{"formula": "barium-doped tetragonal ZrO2 (space group P42/nmc) with Ba on 3.12% of its cation sites and compensating vacancies on 1.56% of its O sites", "case": "stress-free, Zr31BaO63 SQS supercell, one configuration", "xc": "r²SCAN", "remark": "the same calculation in r2SCAN+rVV10 missed its lab check; the cell is held, and may deform if free; linear only in small fields; functionals disagree widely", "mean static permittivity (at fixed strain)": 71.4, "lowest principal static permittivity (at fixed strain)": 21.4, "middle principal static permittivity (at fixed strain)": 78.0, "highest principal static permittivity (at fixed strain)": 114.6}
{"formula": "4H-carborundum", "case": "substitutional oxygen impurity at the carbon site (O_C), 4H polytype, charge 0, on the C site with 4 Si at 1.89 Å, atom: Si with 1 O at 1.68 Å and 3 C at 1.84 to 1.91 Å, 1.7 Å from the defect", "xc": "r²SCAN", "Bader charge of Si (ground state) [e]": 2.84, "change in the Bader charge of Si (from the perfect crystal) [e]": 0.11}
{"formula": "outward hopping of H atoms at the NiSi(111) surface with Ni/Si termination", "case": "axes b < a < c, the most weakly bound atom of an adsorbed layer of 10.4 H atoms/nm² (8 per cell), with the others left on the surface, from its most stable site up to 2.15 Å deep to that on the surface", "xc": "BEEF-vdW on rescaled rev-vdW-DF2 geometries", "remark": "not checked against measurements", "overall barrier (without zero-point energy) [eV]": 0.12}
{"formula": "3C-SiC (F-43m) with As on 3.7% of the Si sites (1.8×10²¹ cm⁻³)", "case": "periodic array of neutral dopants, at the undoped r2SCAN lattice, no spin-orbit coupling", "xc": "LAK on r2SCAN geometries", "remark": "the same calculation in HSE06 missed its lab check", "calculated change in the band gap on doping (between the host-like band edges) [eV]": -0.052}
{"formula": "the gas-phase dissociative ionization e⁻ + NiCl2(NMe3) → NiCl2⁺ + NMe3 + 2 e⁻", "xc": "B2GP-PLYP-D3(BJ)//ωB97X-D3(BJ)", "remark": "not checked against measurements; a ground state's spin is unsure", "thermochemical threshold energy at 0 K [eV]": 12.92}
{"formula": "ferroelectric t-BaTiO3(001) (P4mm) between (001)-oriented platinum plates with no voltage across them", "case": "film: 17 cation layers, termination: BaO, biaxial strain: -2%, electrodes: Pt (fcc) strained to the film, model: abrupt single-domain", "xc": "LDA on r2SCAN+rVV10 geometries", "remark": "the same calculation in HSE06 missed its lab check; a band edge may be pinned at the Fermi level", "electron barrier (interface that the polarization points away from) [eV]": 0.24, "electron barrier (interface that the polarization points toward) [eV]": 0.63, "hole barrier (interface that the polarization points away from) [eV]": 1.58, "hole barrier (interface that the polarization points toward) [eV]": 1.19}
{"formula": "clean W(110) vs. amorphous SiO2 with 4.1 OH/nm²", "case": "initial uptake of triethylaluminium after the inhibitor (dimethylamino)trimethylsilane (100 Pa; a layer with a one-molecule gap in each cell wherever it stays), under 10 Pa of precursor", "xc": "transition-state theory on r2SCAN+rVV10 (no better than guessing on published processes)", "remark": "this method missed its lab check on sticking probabilities; first steps on ideal surfaces, not a film's selectivity; one patch of a glass that a learned potential made; the slab has a lower form; this approach missed its lab check on selectivity; uptake on SiO2 may be too high; uptake on W(110) may be too high", "log10 of the uptake rate on W(110) over that on SiO2 (150 °C)": 1.7, "log10 of the uptake rate on W(110) over that on SiO2 (250 °C)": 2.6}
{"formula": "gas-phase reaction Ga(mmp)3 → Ga(mmp)2 + mmp", "case": "mmp: 1-methoxy-2-methyl-2-propoxo", "xc": "a collision-limit estimate on r2SCAN-D4//PBE0-D3(BJ)", "remark": "not checked against measurements", "log10 of an upper bound on the high-pressure rate constant in s⁻¹ (200 °C)": -18.9, "log10 of an upper bound on the high-pressure rate constant in s⁻¹ (300 °C)": -11.8, "log10 of an upper bound on the high-pressure rate constant in s⁻¹ (400 °C)": -6.8}
{"formula": "gaseous Hf(EtCp)(NMe2)2⁺", "case": "singlet, rearranged, cation of: bis(dimethylamido)(ethylcyclopentadienyl)hafnium", "xc": "ωB97X-D3(BJ)", "zero-point energy [eV]": 8.374}
{"formula": "antipolar orthorhombic (Pbca) ZrO2 with Lu on 6.25% of the cation sites and Ta on 6.25% of the cation sites", "case": "stress-free, one quasi-random Zr28Lu2Ta2O64 cell", "xc": "r2SCAN+rVV10", "mean Bader charge of Lu [e]": 2.22, "mean Bader charge of Zr [e]": 2.69, "mean Bader charge of Ta [e]": 3.04, "mean Bader charge of O [e]": -1.34}
{"formula": "clean Si(001)-(2×1) with a single substitutional P in the top layer, at the nearest equivalent site not directly bonded to the reaction site", "case": "reaction SiH4(g) → SiH3* + H* (dissociative adsorption) at the two atoms of one dimer (bare Si and bare Si), 2.36 nm² slab cell", "xc": "transition-state theory on r2SCAN+rVV10", "remark": "this method missed its lab check on barriers", "log10 of the rate of crossing the barrier in s⁻¹ (from the gas at 1 Torr, per free site, 400 °C)": 3.4, "log10 of the rate of crossing the barrier in s⁻¹ (from the gas at 1 Torr, per free site, 600 °C)": 3.3, "log10 of the rate of crossing the barrier in s⁻¹ (from the gas at 1 Torr, per free site, 800 °C)": 3.3, "log10 of the rate of crossing the barrier in s⁻¹ (from the gas at 1 Torr, per free site, 1000 °C)": 3.3, "log10 of the rate constant of crossing the barrier in s⁻¹ (from the adsorbed state, 400 °C)": 10.4, "log10 of the rate constant of crossing the barrier in s⁻¹ (from the adsorbed state, 600 °C)": 10.8}
{"formula": "cleavage of bromine from surface-bound SiH2Br2, with SiH2Br and Br both staying adsorbed, on tetragonal WSi2(112) terminated by silicon", "xc": "r2SCAN+rVV10//rev-vdW-DF2", "remark": "the same calculation in rev-vdW-DF2 missed its lab check", "activation barrier from the adsorbed reactant [eV]": 0.20, "energy of the transition state relative to the gas-phase reactant [eV]": -0.28}
{"formula": "the reaction CH2CCHCCH* + O* → CHCCHCCH* + OH* on Mo(110)", "xc": "harmonic transition-state theory on rev-vdW-DF2", "remark": "this method missed its lab check on barriers", "log10 of the forward rate constant in s⁻¹ (200 °C, per site at unit coverages)": 0.7, "log10 of the forward rate constant in s⁻¹ (300 °C, per site at unit coverages)": 2.9, "log10 of the forward rate constant in s⁻¹ (400 °C, per site at unit coverages)": 4.4, "log10 of the backward rate constant in s⁻¹ (300 °C, per site at unit coverages)": 6.4}
{"formula": "alpha-TeO2", "sg": "P41212", "case": "As on O's site", "xc": "r2SCAN with HSE06 band edges", "remark": "such peaks were too low in GaN; this method missed its lab check on levels", "emission peak if radiative (hole capture at charge -1) [eV]": 1.66}
{"formula": "a-InGaZnO4 model prepared by cooling at 270 K/ps", "case": "Zn atom (bonded to 5 O; 3.84 Å from the defect) at an O vacancy holding one H (charge -1; as H on metal; the missing O was bonded to 2 In and 2 Zn; nearest metals Zn at 1.7 Å, Zn at 1.9 Å, In at 2.7 Å, In at 2.7 Å and Ga at 3.2 Å)", "xc": "r²SCAN", "remark": "not checked against measurements; a learned potential made the glass; metals trap two of the electrons, and in HSE06 such forms are almost never as stable as charge +1; includes a lasting rearrangement of the glass; without the cell's charged background, about 0.2 eV higher per unit of positive charge; with the core hole its sign may differ", "initial-state Zn 1s binding-energy shift (relative to its element's mean in the defect-free film) [eV]": 0.19, "initial-state Zn 1s binding-energy shift (relative to the same atom without the defect) [eV]": 0.00}
{"formula": "bare Si(100), with buckled dimers (p(2×2))", "case": "Ti atom (in I3Ti; bonded to 3 I, and to 3 Si of the surface) of reacted TiI4 (split into I3Ti (on Si) and I (on Si)), coverage 0.85 per nm²", "xc": "r2SCAN on r2SCAN+rVV10 geometries", "remark": "other products may be lower", "Bader charge of Ti (ground state) [e]": 1.40}
{"formula": "S substituting for one Ta atom at a depth of 1.3 Å in Al-terminated Al3Ta(110)", "case": "S does not stay on-site when relaxed", "xc": "RPBE on rescaled rev-vdW-DF2 geometries", "remark": "the same calculation in rev-vdW-DF2 missed its lab check on pure metals; metastable, as the impurity lies over 1 eV lower away from the site", "substitution energy (S taken from gaseous H2S minus H2, Ta returned to solid Ta) [eV]": 2.08, "segregation energy (from the like site 4.0 Å deep, negative if this site is favored) [eV]": 0.25}
{"formula": "second intermediate in the aqueous cleavage of the Si-O bond of SiF-O at a corner of the cage Si4O6, whose other corners bear H (a cluster model of SiO2) by HF2⁻", "case": "3 further explicit waters, etchant at 1 mol/L, associative path; at this point: adduct", "xc": "B3LYP-D4/C-PCM", "Si-O distance (bond to the leaving group) [Å]": 1.866}
{"formula": "organosilicate glass (SiCOH) with one methyl group to each Si (modelled as Si22C22O33H66)", "case": "reaction Si-O + HF → Si-F + H-O of one molecule with one Si-O bond, at one 1.63 Å bond picked for a low transition state, with the attacked Si bonded to 3 O and 1 C, and the leaving O to 2 Si at an angle of 132° to the bond, at the transition state", "xc": "r2SCAN+rVV10", "remark": "the glass is a bond-switching model; the highest of 2 saddles; a higher saddle may lie on the way", "Bader charge of the attacked Si [e]": 3.15, "Bader charge of the leaving O [e]": -1.57, "Bader charge of the molecule's F [e]": -0.82, "Bader charge of the transferred H [e]": 0.69}
{"formula": "isolated system of one neutral manganese atom and one neutral iron atom", "case": "lowest electronic state found, classical scattering, repulsive part of the potential, vs. center-of-mass energy", "xc": "scalar-relativistic LDA", "remark": "not checked against measurements", "momentum-transfer cross section (at 100 eV) [Å²]": 2.82, "momentum-transfer cross section (at 300 eV) [Å²]": 1.81, "momentum-transfer cross section (at 1000 eV) [Å²]": 1.00, "momentum-transfer cross section (at 3000 eV) [Å²]": 0.529}
{"formula": "CH3NCH2 on Al-terminated θ-CuAl2(001)", "xc": "rev-vdW-DF2", "shortest bond from adsorbate C to surface Al [Å]": 2.03, "shortest bond from adsorbate N to surface Al [Å]": 1.99, "longest C-H bond length within the adsorbate [Å]": 1.11, "longest C-N bond length within the adsorbate [Å]": 1.50}
{"formula": "LuSi", "sg": "Cmcm", "case": "interstitial Si", "xc": "RPBE + transition-state theory with r2SCAN vibrations", "remark": "the same calculation in r2SCAN missed its lab check on diffusion in compounds", "log10 of the defect's own diffusion coefficient in cm²/s at 300 °C (along a)": -13.0}
{"formula": "the reaction SiH2OCH3* → SiHOCH3* + H* on Si-terminated NbSi2(10-12)", "xc": "r2SCAN+rVV10//rev-vdW-DF2", "remark": "the same calculation in rev-vdW-DF2 missed its lab check; the surface itself rearranges", "activation barrier from the adsorbed reactant [eV]": 0.41}
{"formula": "ZrO2, tetragonal, S.G. P42/nmc, 6.25% of cation sites occupied by Si", "case": "Zr30Si2O64 SQS supercell, one configuration, matched to the polar phase's (001) plane at -1% biaxial strain, own lowest-energy orientation", "xc": "r2SCAN+rVV10", "remark": "this method missed its lab check; the tetragonal cell is distorted, and is tetragonal only on average", "mean static permittivity (at fixed strain)": 34.2, "static permittivity normal to the film (at fixed strain, with its fourfold axis in the film's plane)": 39.7, "lowest principal static permittivity (at fixed strain)": 18.9, "middle principal static permittivity (at fixed strain)": 38.5, "highest principal static permittivity (at fixed strain)": 45.3}
{"formula": "zirconium(IV) oxide (ZrO2)", "sg": "Pca21, no. 29", "case": "substitutional strontium impurity at the zirconium site (Sr_Zr), at the chemical-potential limit giving the lowest formation energy, Δμ(Sr) = -5.67 eV, Δμ(Zr) = -8.99 eV (elemental references)", "xc": "r2SCAN with HSE06 band edges + a polaron self-interaction correction", "remark": "not checked against measurements", "formation energy with Fermi level at valence band top (charge -1) [eV]": 5.14}
{"formula": "zinc monoselenide (ZnSe)", "case": "substitutional antimony impurity at the zinc site (Sb_Zn), chemical potentials referenced to the elemental phases", "xc": "rev-vdW-DF2 with HSE06 band edges", "remark": "not checked against measurements", "formation energy with Fermi level in mid gap [eV]": 2.48, "most stable charge with Fermi level in mid gap [e]": 1}
{"formula": "intermediate in the aqueous cleavage of the Ge-S bond of Ge(OH)3-SGeH3 (a cluster model of sulfur-passivated germanium) by HCl", "case": "3 further explicit waters, etchant at 1 mol/L, its parts already together, associative path; at this point: adduct", "xc": "B3LYP-D4/C-PCM", "Ge-S distance (bond to the leaving group) [Å]": 2.471, "Ge-Cl distance (new bond) [Å]": 2.330, "angle between the new bond and the bond to the leaving group [degrees]": 177}
{"formula": "gas-phase dipolar dissociation e⁻ + HfF2(NH3) → HfF2⁻ + NH3⁺ + e⁻", "xc": "CCSD(T)//ωB97X-D3(BJ)", "remark": "not checked against measurements; the spin-orbit correction may lower a closed shell slightly too much", "thermochemical threshold energy at 0 K [eV]": 10.21}
{"formula": "antiparallel bilayer of WSi2N4 in AbBcBbA BaAcAaB stacking", "case": "site order: bottom to top, uppercase = anion", "xc": "LDA", "remark": "not checked against measurements", "valence band maximum relative to the vacuum above [eV]": -5.292, "conduction band minimum relative to the vacuum above [eV]": -3.279}
{"formula": "theta-aluminum(III) oxide", "case": "silicon–vacancy defect pair (Si_Al–Vac_O), ground-state configuration in each charge state", "xc": "r²SCAN", "remark": "not checked against measurements", "transition level above valence band (0/-1) [eV]": 5.28, "pressure coefficient of the transition level's height above the valence band (0/-1) [meV/GPa]": 18, "pressure coefficient of the transition level's depth below the conduction band (0/-1) [meV/GPa]": 27}
{"formula": "anatase titanium(IV) oxide", "sg": "I41/amd, no. 141", "case": "fluorine–hydrogen defect pair (F_O–H_i), charge +2, atom: Ti with 5 O at 1.87 to 1.94 Å and 1 F at 2.22 Å, 2.2 Å from the defect", "xc": "r2SCAN ΔSCF", "remark": "such values missed their lab check, which had only other elements", "core-level Ti 2p binding-energy shift (relative to the perfect crystal) [eV]": 0.23, "initial-state part of the Ti 2p shift (relative to the perfect crystal) [eV]": 0.19, "final-state (screening) part of the Ti 2p shift (relative to the perfect crystal) [eV]": 0.04}
{"formula": "a-InGaZnO (In:Ga:Zn = 2:1:1)", "case": "O atom (neighbours In at 2.08 Å (which has 6 O), In at 2.16 Å (5 O), In at 2.26 Å (5 O), In at 2.26 Å (6 O)), defect-free, melt-quenched sample 3, broadened by 1 eV, energy scale aligned to the experimental peak of ZnO", "xc": "LAK with a full core hole on r2SCAN geometries", "remark": "not checked against measurements; a learned potential made the glass", "peak cross-section of the O K-edge absorption (1st of 3 peaks) [Mb]": 0.86, "peak cross-section of the O K-edge absorption (2nd of 3 peaks) [Mb]": 0.71, "peak cross-section of the O K-edge absorption (3rd of 3 peaks) [Mb]": 0.83}